{"compound": "the gas-phase dissociative electron attachment e⁻ + Al(iPr)Cl → AlCl⁻ + iPr", "method": "PBE0-D3(BJ)//ωB97X-D3(BJ)", "remark": "not checked against measurements", "Eth (thermochemical, 0 K) [eV]": 0.85}
{"compound": "Ga GB diffusion in fcc Au (along the Σ7 (321)[1̄11] symmetric tilt GB)", "method": "PBEsol", "remark": "the same calculation in r2SCAN missed its lab check", "sum of migration energy along [1̄11] and any defect formation energy [eV]": 0.98, "sum of migration energy along [14̄5] and any defect formation energy [eV]": 0.98, "change in diffusion activation energy from bulk to boundary (direction of lowest activation energy) [eV]": 0.00, "activation energy in the easiest direction minus the bulk value, plus the segregation energy [eV]": -0.57}
{"compound": "Al₃Ti", "space_group": "I4/mmm, No. 139", "system": "Al–Ti vacancy pair, D022 structure", "method": "r2SCAN", "remark": "not checked against measurements; uses lower magnetic states in which it wasn't relaxed", "migration volume in the basal plane [Å^3]": 1.3, "ν* (Vineyard), ⊥ c [THz]": 20, "modulus of the saddle-point imaginary phonon frequency for migration perpendicular to the c axis [THz]": 3.5}
{"compound": "Hf₀.₅Zr₀.₅O₂:Co (9.38 cat%) in the monoclinic P21/c phase with compensating V_O on 4.69% of sites", "system": "stress-free, one quasi-random Zr15Hf14Co3O61 cell", "method": "r2SCAN+rVV10", "average low-frequency dielectric constant at constant strain": 17.6, "smallest principal component of the clamped static dielectric tensor": 15.5, "intermediate principal static dielectric constant at constant strain": 18.3, "largest principal static dielectric constant at fixed strain": 19.0}
{"compound": "F-covered Si(100)-p(2×1) with all dimers doubly occupied (one F per dimer Si)", "system": "O atom (in C7H5CoO2; bonded to C) of reacted CoCp(CO)2 (inserted into a surface Si-Si bond), coverage 0.85 per nm²", "method": "r2SCAN ΔSCF on r2SCAN+rVV10 geometries", "remark": "not checked against measurements; other products may be lower", "core-level O 1s binding-energy shift (relative to O bonded to C in gaseous CoCp(CO)2) [eV]": -0.37, "initial-state part of the O 1s shift (relative to O bonded to C in gaseous CoCp(CO)2) [eV]": 1.17, "final-state (screening) part of the O 1s shift (relative to O bonded to C in gaseous CoCp(CO)2) [eV]": -1.54}
{"compound": "substitutional Nb impurity at a lattice site 2.2 Å beneath the (110) surface of W", "method": "r2SCAN+rVV10 on rescaled rev-vdW-DF2 geometries", "remark": "the same calculation in rev-vdW-DF2 missed its lab check on pure metals", "substitutional formation energy E_form (Nb supplied by solid niobium, W removed to solid tungsten) [eV]": -0.39, "segregation energy relative to the equivalent site 4.4 Å below the surface (negative if this site is favored) [eV]": 0.02}
{"compound": "Mo3 cluster adsorbed on the bare WC(0001) surface with W termination", "system": "lowest form found, unreacted with the surface", "method": "r2SCAN+rVV10", "remark": "this method missed its lab check", "binding energy per atom relative to isolated adatoms (positive = bound) [eV]": 0.27, "adatom detachment energy (one atom, final state an isolated adatom) [eV]": 0.60, "E_form per atom (vs. bulk metal) [eV]": 1.14, "energy released per atom on forming the adsorbed cluster from free gas-phase atoms (positive if exothermic) [eV]": 4.84}
{"compound": "the gas-phase dissociative electron attachment e⁻ + ZrCl(OH) → ZrCl⁻ + OH", "method": "B2GP-PLYP-D3(BJ)//ωB97X-D3(BJ)", "remark": "not checked against measurements; a ground state's spin is unsure; spin-contaminated", "Eth (thermochemical, 0 K) [eV]": 4.71}
{"compound": "the gas-phase ion-pair formation e⁻ + SnHBr3 → SnHBr2⁺ + Br⁻ + e⁻", "method": "r2SCAN-D4//ωB97X-D3(BJ)", "remark": "not checked against measurements", "Eth (thermochemical, 0 K) [eV]": 7.83}
{"compound": "clean GaAs(110)", "system": "reaction SiH4(g) → SiH3* + H* (dissociative adsorption; SiH3 goes to the As atom and H to the Ga atom) at two bonded surface atoms (bare Ga and bare As), 1.35 nm² cell", "method": "r2SCAN+rVV10", "d(Si–As) at the TS (bond formed) [Å]": 2.67, "d(H–Ga) at the TS (bond formed) [Å]": 1.68, "transition-state interatomic distance of the Si–H bond broken in the reaction [Å]": 1.75, "lower bound on the imaginary vibrational wavenumber of the transition state [cm-1]": 232}
{"compound": "a-SiCN:H with 21 at.% H (modeled as Si₄₆N₃₂C₂₆H₂₈)", "system": "reaction Si-N + H2O → Si-OH + H-N of one molecule with one Si-N bond, at one 1.79 Å bond picked as typical, with the attacked Si bonded to 3 N and 1 C, and the leaving N to 3 Si at angles of 116° and 120° to the bond, with the molecule beside it, before it reacts", "method": "r2SCAN+rVV10", "remark": "the glass is a bond-switching model", "Bader atomic charge Q of the attacked silicon centre [e]": 3.02, "Bader charge on the leaving N atom [e]": -2.29, "QTAIM charge of the molecule's O atom [e]": -1.27, "Bader charge on the transferred H atom [e]": 0.63}
{"compound": "rutile TiO2", "space_group": "P42/mnm", "system": "Fe on Ti's site, charge +1, spin 3/2, about C2v symmetry, nucleus: Ti with 6 O at 1.92 to 2.02 Å, 2.94 Å from the atom with the most spin, mean of 2 alike", "method": "DD-PBE0 on HSE06 geometries", "remark": "this charge is never the stable one; the ground state is unsure", "integrated spin magnetization in the atom's Voronoi volume [electrons]": 0.001}